Si-site vacancy at the Si-terminated surface of the ThSi2-type LaSi2(101) slab, unreconstructed by GGA-PBEsol (remark: not checked against measurements; its lowest form is 2 × Si vacancy plus Si adatom; a lower form of the defect may exist; may not be converged with the cell's size; another, rearranged cut of this plane is lower; this ideal face wouldn't be stable in equilibrium) -> effective formation energy for the stoichiometric composition of the bulk at 300 °C, relative to that bulk -0.40 eV